DFT results

| Crystal | Space group | Theory | Remark | Result |
|---|---|---|---|---|
| InSe | #216 | PBEsol+D3 | doubtful: it includes the strain energy of another functional's geometry | energy relative to the R3m phase 282.8 meV atom⁻¹ |
| RbTlS2 | P-6m2 | PBEsol+D3(BJ) | - | volume per atom 28.7 Å³/atom |